We ran HSE06 on r²SCAN geometries on the extrinsic stacking fault on (111) in CdSe [F-43m] (repeated every 57 Å) (remark: a shift away from the gap comes only from the repetition) and found that its calculated band gap reduction is -0.004 eV, its ΔEv relative to the perfect crystal is 0.003 eV and its E_CBM − E_CBM(perfect crystal) is 0.007 eV.
When Rh(acac)3 adsorbed on Rh(111) precovered with 1.3 acac per nm² (1.57 nm² cell, acac: acetylacetonate) is calculated with r²SCAN+rVV10//rev-vdW-DF2 (remark: the same calculation in rev-vdW-DF2 missed its lab check on clean surfaces; the slab's lower magnetic state isn't used), the adsorption energy E_ads (negative = bound) is -2.57 eV and the ΔΔE_ads vs. clean surface (positive = weaker binding) is 0.70 eV.
When Ru(cyclo[CH2CHCHCHCHCH]) adsorbed on Ru(0001) is calculated with RPBE//rev-vdW-DF2 (remark: the same calculation in rev-vdW-DF2 missed its lab check), the formation energy (reference species: Ru(s), CH₄(g), H₂(g)) is 7.96 eV.
When a surface Mo atom (bonded to 2 O and 10 Mo, and to N of the adsorbate; 1.0 Å below the adsorbate-free surface's top heavy atom) beside intact adsorbed pyridine on (110) surface of molybdenum with a 2×1 superstructure of oxygen in threefold hollows at half-monolayer coverage (surface coverage 0.89 nm⁻²) is calculated with PBEsol ΔSCF on r²SCAN+rVV10 geometries (remark: its lab check passed, but had no case like this), the binding energy of the Mo 3d5/2 photoemission line (zero at the Fermi level, calibrated using one measured line) is 228.36 eV and the Mo 3d5/2 binding energy shift relative to the substrate peak is 0.47 eV.